{"compound": "Cd2FeGeO5", "space_group": "P4/nmm", "method": "PBE+U", "largest spin moment on one atom [μB]": 3.730}
{"compound": "monoclinic ordered W₀.₅Mo₀.₅Te₂", "space_group": "P2₁/m, #11", "system": "-3.6% strain applied along the [010] axis", "method": "r²SCAN+D3(BJ)", "volume [Å³/atom]": 25.7}
{"compound": "VSe", "space_group": "P63/mmc", "method": "DFT-PBE", "remark": "not the ground state", "density of states within about 0.2 eV of the Fermi level [states/eV per atom]": 0.738, "spin polarisation near the Fermi level [%]": 51.70, "largest spin moment on one atom [μB]": 1.993, "Drude plasma energy (mean over directions) [eV]": 3.267, "Drude plasma energy (along c) [eV]": 4.805, "resistivity times mean free path, ρλ (mean over directions) [10⁻¹⁶ Ω m²]": 17.24}
{"compound": "cubic WFe₇", "space_group": "Im-3m, #229", "system": "strained +2.25% in shear between [110] and [001]", "method": "MACE-MPA-0 (machine-learned potential)", "energy relative to the unstrained cell [meV/atom]": 2.352, "shear stress [GPa]": 2.763}